DFT results

| compound | space group | functional | atomic volume [A^3/atom] |
|---|---|---|---|
| ZnSnSe2 | P4mm | rev-vdW-DF2 | 26.3 |